Formula; Symmetry; Case; Functional; Result
Zr3WRu2Si3; Amm2; under biaxial strain of -1.5% in the (001) plane; PET-OMAD-S (machine-learned potential); "strain-induced change in total energy 7.534 meV per atom; direction-averaged in-plane stress σip (positive for tension) -5.213 GPa"
Ti4NiCu3Al4; Pm; -; PBE; net magnetization 0.35 μB per atom
TaNb2MoCo8; P-4m2; -; MACE-MPA-0 (machine-learned potential); lowest zone-center optical phonon frequency (negative if imaginary) 59.42 cm^-1
ordered PbTe0.5S0.5; Imma; -; PBE; "mass density 7.557 g/cm3; mean nearest-neighbour distance 3.013 Å; unit-cell parameter a 7.655 Å; length of lattice vector b 7.859 Å; c-axis lattice parameter 8.387 Å; average Pb-site bond length (first coordination sphere) 3.610 Å"
In2AlP2Sb; I-4m2; under biaxial strain of +0.75% in the (001) plane; PBE; (001) out-of-plane strain -0.807 %
Sn5SSe2Te2; Imm2; under biaxial strain of +2% in the (100) plane; PBE; "strain-induced change in total energy 4.606 meV per atom; direction-averaged in-plane stress σip (positive for tension) 1.158 GPa"
ordered Ge0.2Si0.8C; I-4m2; -; PET-MAD-S 1.6+D3(BJ) (machine-learned potential); "VRH shear modulus G 173.2 GPa; aggregate Young's modulus Y (VRH) 405.6 GPa; c11 473.7 GPa; c12 17.19 GPa; c13 128.3 GPa; c33 355.0 GPa"
CrMoN2; P3m1; -; PBE; "unit-cell parameter a 5.616 Å; c-axis lattice parameter 5.401 Å; mass density 7.922 g/cm3; mean nearest-neighbour distance 2.050 Å; minimum distance from Mo to its nearest neighbors 2.053 Å; longest Mo bond length in the first coordination shell 2.186 Å"
LaBiAl2O6; P-3m1; -; SevenNet-0 (machine-learned potential); lowest zone-center optical phonon frequency (negative if imaginary) 70.47 cm^-1
Li3GaO3; R32; -; PBEsol; atomic volume 13.5 Å^3/atom
BAlN2; P-4m2; -1% biaxial strain in the (001) plane; GW (G₀W₀@PBEsol); computed energy band gap 4.60 eV
PtNi3GeSi3; Pm; -; PET-OMat-S (machine-learned potential); lowest zone-center optical phonon frequency (negative if imaginary) 95.65 cm^-1